orthorhombic Al3AsP2 (Cmc21) by hybrid DFT (HSE06) -> calculated band gap 2.57 eV
tetragonal RbLiSiP2 (P4222) by evGW0 from r2SCAN -> least direct gap by evGW0 2.99 eV